Task: estimate the HSE06+D3(BJ) result for C6H14AgN4O12 (P-1) (+2% biaxial strain in the (001) plane, other dimensions held).
Answer: calculated bandgap energy 0.0 eV

Q: What does DFT (LDA) give for Al4Pt2Mn (R-3m)?
A: The electronic density of states near the Fermi level (within about 0.2 eV) is 0.682 states/eV per atom, the near-EF spin polarization is -72.33 % and the largest on-site spin moment is 1.729 μ_B.

Q: What does PBEsol+DMFT give for Mo2VHfN4 (P3m1) (-0.5% biaxial strain in the (0001) plane)?
A: The maximum long-time d-shell magnetic moment in the paramagnetic phase is 0.477 μ_B, the maximum instantaneous local moment of a d shell is 1.783 μ_B and the QP mass enhancement is 1.425.

Task: estimate the DFT (LDA) result for SnLi8 (I4/mmm).
Answer: formation enthalpy -0.2 eV/atom